3R-TaS2, +1% biaxial strain in (0001), no Poisson relaxation | rev-vdW-DF2 | electronic density of states near the Fermi level (within about 0.2 eV) 0.806 states/eV per atom | average band velocity magnitude at E_F 2.523 10⁵ m/s | energy difference ΔE with respect to the unstrained lattice 2.983 meV per atom | average in-plane stress (tensile positive) 2.539 GPa
Rh3Ir5 intermetallic [No. 119] | DFT-r2SCAN | electronic density of states near the Fermi level (within about 0.2 eV) 0.992 states/eV per atom
Ca2MgNi4Al3 intermetallic [No. 115], uniaxial strain ε = +0.8% along [001] | WC (remark: doubtful) | electronic density of states near the Fermi level (within about 0.2 eV) 0.592 states/eV per atom
Ag4SnBi [F-43m] | WC | electronic density of states near the Fermi level (within about 0.2 eV) 0.364 states/eV per atom
AgCu7 [P-6m2], at 9 GPa | DFT-r2SCAN | electronic density of states near the Fermi level (within about 0.2 eV) 0.293 states/eV per atom
B19 TiPd [Pmma], -2.4% uniaxial strain along [100] | DFT-r2SCAN | electronic density of states near the Fermi level (within about 0.2 eV) 1.025 states/eV per atom | average band velocity magnitude at E_F 3.167 10⁵ m/s | energy difference ΔE with respect to the unstrained lattice 4.317 meV per atom | uniaxial stress (+ tensile, − compressive) -4.223 GPa
Nb3Ni2 intermetallic [No. 194], [11-20], [0001] shear strain component = +2.25% | HSEsol | electronic density of states near the Fermi level (within about 0.2 eV) 0.820 states/eV per atom
Hf2Pd3Si4 (hafnium palladium silicide) [No. 164] | WC | electronic density of states near the Fermi level (within about 0.2 eV) 0.427 states/eV per atom
Mo2Al3 intermetallic [No. 139], -1.2% biaxial strain parallel to (001) | DFT-r2SCAN | electronic density of states near the Fermi level (within about 0.2 eV) 0.492 states/eV per atom | energy difference ΔE with respect to the unstrained lattice 3.025 meV per atom | average in-plane stress (tensile positive) -2.956 GPa
Ge3Se4 [C2/m], +0.8% biaxial strain in the (010) plane | DFT-PBEsol | electronic density of states near the Fermi level (within about 0.2 eV) 0.338 states/eV per atom | energy difference ΔE with respect to the unstrained lattice 0.622 meV per atom | average in-plane stress (tensile positive) 0.760 GPa
CeNiSi [I41md] | DFT-HSE06 | electronic density of states near the Fermi level (within about 0.2 eV) 0.674 states/eV per atom
TiCo4Al5 [P4/mmm] | DFT-PBEsol | electronic density of states near the Fermi level (within about 0.2 eV) 0.465 states/eV per atom
CeNi2P2 (cerium nickel phosphide) [No. 139], +0.8% biaxial strain parallel to (100) | r2SCAN-L (remark: doubtful: the average over energy may be far from the value at the Fermi level itself, and can even change the other way) | electronic density of states near the Fermi level (within about 0.2 eV) 1.208 states/eV per atom
Ta6WMo [I4/mmm], +1% biaxial strain in the (110) plane, other dimensions held | DFT-PBEsol | electronic density of states near the Fermi level (within about 0.2 eV) 1.100 states/eV per atom | energy difference ΔE with respect to the unstrained lattice 5.298 meV per atom | average in-plane stress (tensile positive) 4.872 GPa
RbSnTe2 (rubidium tin telluride) [No. 140], in the KSnTe2 lattice | vdW-DF-cx | electronic density of states near the Fermi level (within about 0.2 eV) 0.319 states/eV per atom
MnAu4Mg3 [I4/mmm] | DFT (LDA) | electronic density of states near the Fermi level (within about 0.2 eV) 0.344 states/eV per atom | spin polarization ratio near the Fermi energy -15.19 % | largest local magnetic moment (spin contribution) 3.793 Bohr magnetons
Ti2PBi [No. 194], in the Ti2PSb lattice | MS2 | electronic density of states near the Fermi level (within about 0.2 eV) 0.346 states/eV per atom
CuPbOS [No. 129] | rev-vdW-DF2 (remark: doubtful: the average over energy may be far from the value at the Fermi level itself, and can even change the other way) | electronic density of states near the Fermi level (within about 0.2 eV) 0.535 states/eV per atom
Ag9Cu [Pmmm] | DFT-PBEsol (remark: doubtful: the k-mesh, or the interpolation on it, may be too coarse) | electronic density of states near the Fermi level (within about 0.2 eV) 0.254 states/eV per atom
WRuCu [I4mm], +1% biaxial strain in the (110) plane | r2SCAN+rVV10 | electronic density of states near the Fermi level (within about 0.2 eV) 0.902 states/eV per atom | average band velocity magnitude at E_F 2.193 10⁵ m/s
SnTe (tin telluride) [No. 194] | rSCAN | electronic density of states near the Fermi level (within about 0.2 eV) 0.150 states/eV per atom
Sn4GeSiC2 [No. 6], at p = 8 GPa | SCAN | electronic density of states near the Fermi level (within about 0.2 eV) 0.212 states/eV per atom
CdY2Cu2 intermetallic [No. 127], in the MgY2Cu2 lattice | DFT-PBEsol | electronic density of states near the Fermi level (within about 0.2 eV) 0.931 states/eV per atom
Hf3Al5 intermetallic [No. 47], in the Hf3Ga5 lattice | DFT-HSE06 | electronic density of states near the Fermi level (within about 0.2 eV) 0.338 states/eV per atom